Calculated properties

formula & space group & system & theory & remark & result \\
\hline
tetragonal Zr$_{2}$Ir$_{3}$CuSi$_{4}$ & P$\bar{4}$m2 & - & DFT (r2SCAN) & - & density of states within about 0.2 eV of the Fermi level 0.394 states/eV per atom; shear modulus (Hill average) 45.18 GPa; Young's modulus (Hill average) 126.1 GPa; elastic constant C11 252.1 GPa; elastic constant C12 144.8 GPa; elastic constant C13 197.4 GPa \\
simple cubic bismuth & - & - & DFT (r2SCAN) & - & density of states within about 0.2 eV of the Fermi level 0.536 states/eV per atom; mean Fermi velocity 17.58 10⁵ m/s \\
tetragonal La$_{2}$P & I4/mmm & - & LAK & - & density of states within about 0.2 eV of the Fermi level 1.126 states/eV per atom \\
orthorhombic IrGe & Pnma & under 9 GPa pressure & DFT (PBEsol) & - & density of states within about 0.2 eV of the Fermi level 0.509 states/eV per atom \\
rhombohedral Co$_{3}$Pt$_{2}$Fe$_{3}$ & R$\bar{3}$m & - & DFT-LDA & - & density of states within about 0.2 eV of the Fermi level 1.326 states/eV per atom; spin polarisation near the Fermi level -74.81 %; largest spin moment on one atom 2.764 μB \\
hexagonal TaCuSi & P6$_{3}$/mmc & same cell size and shape as HfCuSi & LDA (VWN) & - & density of states within about 0.2 eV of the Fermi level 0.396 states/eV per atom \\
rhombohedral Y$_{3}$C$_{2}$ & R$\bar{3}$m & - & DFT-LDA & - & density of states within about 0.2 eV of the Fermi level 0.381 states/eV per atom \\
Ir2TiGa & Fm-3m & on the lattice of Ir2ZnGa & TM & - & density of states within about 0.2 eV of the Fermi level 1.255 states/eV per atom; mean Fermi velocity 1.936 10⁵ m/s \\
tetragonal PdAgSn & P4/nmm & same cell size and shape as PdNiSn & PBEsol+SOC & - & density of states within about 0.2 eV of the Fermi level 0.386 states/eV per atom \\
InTa3Bi5 & P6/mmm & -2% biaxial strain in the (10-10) plane & DFT (PBEsol) & - & density of states within about 0.2 eV of the Fermi level 0.542 states/eV per atom; energy relative to the unstrained cell 7.726 meV/atom; mean in-plane stress, positive in tension -2.279 GPa \\
rhombohedral LaNiO$_{3}$ & R$\bar{3}$c & +2.4% strain along [1$\bar{1}$00], no Poisson relaxation & DFT (r2SCAN) & - & density of states within about 0.2 eV of the Fermi level 0.312 states/eV per atom; energy relative to the unstrained cell 5.308 meV/atom; uniaxial stress, positive in tension 6.396 GPa \\
CdPd2Zn & Fm-3m & - & rMS-RPBEl & - & density of states within about 0.2 eV of the Fermi level 0.417 states/eV per atom; mean Fermi velocity 7.711 10⁵ m/s \\
GdCoAl5 & P4/mmm & - & hybrid DFT (HSE06) & - & density of states within about 0.2 eV of the Fermi level 0.223 states/eV per atom; spin polarisation near the Fermi level 0.98 %; largest spin moment on one atom 7.118 μB \\
rhombohedral HfTi$_{2}$Cr$_{2}$N$_{5}$ & R3m & -3.6% (10$\bar{1}$0) biaxial strain, out-of-plane dimension fixed & DFT (PBEsol) & - & density of states within about 0.2 eV of the Fermi level 0.355 states/eV per atom; spin polarisation near the Fermi level -6.99 %; largest spin moment on one atom 1.722 μB; energy relative to the unstrained cell 54.66 meV/atom; mean in-plane stress, positive in tension -28.30 GPa \\
orthorhombic V$_{2}$FeGa & Ama2 & - & DFT (PBEsol) & - & density of states within about 0.2 eV of the Fermi level 0.637 states/eV per atom \\
orthorhombic LuGeSi & Cmcm & same cell size and shape as YGeSi & v2-sregTM & - & density of states within about 0.2 eV of the Fermi level 0.396 states/eV per atom \\
trigonal Sn$_{2}$ZrS$_{3}$Te$_{3}$ & P3m1 & - & mTASK & - & density of states within about 0.2 eV of the Fermi level 0.149 states/eV per atom \\
hexagonal V$_{2}$GaC & P6$_{3}$/mmc & +1% strain along [1$\bar{1}$00], no Poisson relaxation & r²SCAN+rVV10 & - & density of states within about 0.2 eV of the Fermi level 0.564 states/eV per atom; energy relative to the unstrained cell 1.266 meV/atom; uniaxial stress, positive in tension 3.473 GPa \\
MgHg2SSe2 & P3m1 & - & DFT (PBEsol) & - & density of states within about 0.2 eV of the Fermi level 0.395 states/eV per atom \\
tetragonal Sr$_{2}$Pd$_{4}$ZnPb$_{3}$ & P$\bar{4}$m2 & - & DFT (PBEsol) & - & density of states within about 0.2 eV of the Fermi level 0.507 states/eV per atom \\
tetragonal Hf$_{2}$TaRu & P4/mmm & - & DFT (PBEsol) & - & density of states within about 0.2 eV of the Fermi level 0.884 states/eV per atom; mean Fermi velocity 4.375 10⁵ m/s; shear modulus (Hill average) 80.13 GPa; Young's modulus (Hill average) 208.8 GPa; elastic constant C11 303.1 GPa; elastic constant C12 116.4 GPa \\
monoclinic Co$_{2}$Cu$_{3}$Ni$_{3}$ & Pm & - & hybrid DFT (HSE06) & - & density of states within about 0.2 eV of the Fermi level 0.258 states/eV per atom; spin polarisation near the Fermi level -15.04 %; largest spin moment on one atom 1.960 μB \\
tetragonal ScTiPd$_{6}$ & P4/mmm & biaxially strained by +2% in the (001) plane & DFT (r2SCAN) & doubtful & density of states within about 0.2 eV of the Fermi level 0.423 states/eV per atom \\
tetragonal Nb$_{2}$MoRu$_{4}$Ag & P4/mmm & biaxially strained by -3% in the (001) plane & DFT (r2SCAN) & - & density of states within about 0.2 eV of the Fermi level 0.789 states/eV per atom; mean in-plane stress, positive in tension -2.846 GPa \\